crystal & system & functional & result \\
\hline
gaseous MnO(OH)2⁻ & quintet, anion of: dihydroxooxomanganese & ωB97X-D3(BJ) & minimum center–ligand bond length r(Mn–O) 1.676 Å; maximum centre-to-ligand Mn–O distance 1.913 Å; narrowest O–Mn–O angle 102 degrees; ∠(O–Mn–O)_max 144 degrees \\
gaseous MnO3Cl⁻ & doublet, anion of: chlorotrioxomanganese & ωB97X-D3(BJ) & minimum center–ligand bond length r(Mn–O) 1.570 Å; maximum centre-to-ligand Mn–O distance 1.600 Å; interatomic distance d(Mn-Cl) 2.197 Å; smallest ∠(Cl–Mn–O) 103 degrees; largest Cl–Mn–O bond angle 106 degrees; narrowest O–Mn–O angle 111 degrees \\
gaseous MnO(OH)2 & name: dihydroxooxomanganese & ωB97X-D3(BJ) & minimum center–ligand bond length r(Mn–O) 1.561 Å; maximum centre-to-ligand Mn–O distance 1.761 Å; narrowest O–Mn–O angle 119 degrees; ∠(O–Mn–O)_max 122 degrees \\
gaseous MnO3Cl⁺ & doublet, rearranged, cation of: chlorotrioxomanganese & ωB97X-D3(BJ) & d$_{min}$(Mn–O) 1.482 Å; interatomic distance d(Mn-Cl) 2.017 Å \\